{"compound": "bare TiN(100)", "system": "reaction [C6H6N]* + Mo(C6H6)2 → [C6H6N]Mo(C6H6)* + C6H6 at a full inhibitor layer of aniline (bound by aniline → C6H6N* + ½ H2; 4.5 per nm²), less one molecule per cell,, 1.78 nm² cell", "method": "rev-vdW-DF2//r2SCAN+rVV10", "remark": "not checked against measurements; a structure isn't fully relaxed; an unconfirmed saddle; other bonds change too", "transition-state energy (relative to the separated reactants) [eV]": 1.35}
{"compound": "(101) face of α-cristobalite (SiO2) bearing 4.9 single silanol groups per square nanometer", "system": "reaction O-[C3H9Si]* + Ru(EtCp)2 → O-Ru(EtCp)* + [C3H9Si]EtCp (Ru(EtCp)2 = bis(ethylcyclopentadienyl)ruthenium) at a full inhibitor layer of (dimethylamino)trimethylsilane (bound by SiMe3(NMe2) + H* → SiC3H9* + C2H7N; 2.5 per nm²), cell footprint 1.63 nm²", "method": "rev-vdW-DF2//r2SCAN+rVV10", "remark": "not checked against measurements; from a constrained structure, not a true saddle", "transition-state energy (relative to the separated reactants) [eV]": 4.61, "activation barrier (from the adsorbed state) [eV]": 5.16}